DFT results

formula	symmetry	case	functional	remark	result
Y3Te2S	P-3m1, trigonal	-	vdW-DF-cx	-	net spin moment 0.00 μB per atom
CoGa2O4	Fd-3m	-	r2SCAN+U	-	crystal density 5.98 g/cm3; energy relative to competing phases -50 meV per atom
LaMgAl3	I4mm	spin-orbit: if heavy	r²SCAN	-	r2SCAN logarithmically averaged phonon energy ħω_log, with the spin-orbit coupling correction if any 11.7 meV; λ × mean-squared phonon energy from r2SCAN (SOC correction included, if any) 115 meV²
Sc2SbS	R-3m	spin-orbit: if heavy	the bands' velocities (r2SCAN, with PBEsol's spin-orbit correction)	-	bare plasma frequency from the r2SCAN functional, after any correction for spin-orbit effects 3.85 eV
sulvanite Cu3NbS4	P-43m	bands: hse06, direction: fastest, kelvin: 600, field: 100, length: 50, screening: 0.0409	ensemble Monte Carlo (on r2SCAN's valleys corrected by HSE06, with an input set by hand)	with an input chosen by hand, still rising where the simulation ends	electron peak velocity v_peak at 600 K 0.37 10⁷ cm/s
Sr2Cu2ZnO2S2	I4/mmm, tetragonal	(102) slab	r²SCAN	-	surface energy σ 0.80 J/m²
Hg2BeTe3	Cmc2_1, orthorhombic	-	phonons at Γ and the response to a field (r2SCAN)	-	static dielectric constant εs (AMSET input) 16.6; effective polar optical phonon energy 13 meV
Zr6CuBi2	P-62m	(11-21) surface	r²SCAN	-	surface energy σ 1.52 J/m²